Calculated properties

At the r2SCAN on r2SCAN+rVV10 geometries level, a surface Rh atom (bonded to 9 Rh, and to N of the adsorbate; 0.1 Å above the adsorbate-free surface's top heavy atom; one of 2 alike) beside intact adsorbed NH2 on uncovered (111) face of rhodium (coverage 1.01 × 10¹⁴ cm⁻²) shows a Bader effective charge of rhodium in the ground state of 0.12 e and a Bader charge on core-ionised Rh, counting the hole's positive charge of 0.00 e. According to DFT (r2SCAN), rhodium interstitial in amorphous NbN (atom relaxed after insertion at the largest voids, unweighted mean over sites) (remark: a learned potential made the glass) has an electrons lost by Rh at the lowest-barrier hop's transition state (Bader analysis) of -0.28 e, an atomic volume of Rh from Bader analysis, saddle point of the easiest hop of 17.9 Å³, a magnetic moment of Rh at the saddle point of the lowest-barrier hop of 0.0 μ_B and a nearest-neighbor distance of Rh at the saddle point of the lowest-barrier hop of 2.09 Å. At the DFT (r2SCAN) level, a substitutional Rh impurity at the Hf site in ordered Hf0.5Zr0.5O2 in Pc, #7 (polar orthorhombic phase, Hf and Zr in alternate (001) planes, charge -3, atom: Rh with 4 O at 2.00 to 2.08 Å and 2 Zr at 2.74 to 2.85 Å, part of the defect) shows a ground-state partial charge on rhodium from Bader analysis of 0.62 e. According to DFT (r2SCAN), Rh on W's site in amorphous W64B20N16 (mean over sites) (remark: a learned potential made the glass) has a Bader charge of Rh of -0.43 e, a Bader region volume of the Rh atom of 15.1 Å³, a Rh magmom of 0.0 μ_B and a first-neighbour distance of the Rh atom of 2.15 Å. At the r2SCAN+rVV10 level, single Rh atom on suspended 1H-MoS2 monolayer with a 21.8° 5-7 tilt grain boundary having S-S bonds (in its adsorbed configuration) shows a Bader charge of Rh of 0.15 e, a Hirshfeld spin population of Rh, N↑ − N↓ of 0.23 μ_B, a total magnetic moment of 1 μ_B, a minimum Rh–S separation of 2.24 Å and a minimum Rh–Mo separation of 2.68 Å. At the DFT (r2SCAN) level, Rh substituting for Ir at an intrinsic stacking fault (ISF) on (111) in iridium in Fm-3m, #225 shows a Bader charge on Rh at the site closest to the fault plane of 0.12 e, a distance between rhodium and its closest atom, for Rh on the site nearest the fault plane of 2.719 Å, a net atomic charge of Rh from Bader analysis, far from the fault of 0.13 e, a nearest-neighbor distance of Rh far from the fault of 2.72 Å and a ΔV_rel at a site remote from the fault plane of -0.5 Å³. According to r2SCAN+rVV10, individual Rh atom on a free-standing 1H-WS2 membrane with a defect cut from its upper face by removing one W and three S atoms bonded to it (at its adsorption site for approach from above) has a Bader charge of Rh of 0.01 e, a Hirshfeld spin population of Rh, N↑ − N↓ of 0.10 μ_B, a total magnetic moment of 1 μ_B, a minimum Rh–S separation of 2.28 Å and a minimum Rh–W separation of 2.85 Å. According to DFT (r2SCAN), an extra Rh atom in amorphous Ti42Si8N50 (relaxed from the largest voids, mean over sites) (remark: a learned potential made the glass) has a Bader charge of Rh at its equilibrium site of -0.60 e, a Bader volume of Rh at rest of 20.4 Å³, a magnetic moment on Rh at its relaxed site of 0.0 μ_B and a nearest-neighbor distance of Rh in the relaxed structure of 2.08 Å.